Simulation summary

* Si(111), with one OH on each top Si atom, reaction O-H* + SiH3(NiPr2) → O-SiH3* + HNiPr2 (first ligand exchange), A_cell = 1.15 nm²: r2SCAN+rVV10 outward dipole of the supercell after the reaction and removal of any gaseous by-product, minus that of the pre-reaction surface -0.04 e Å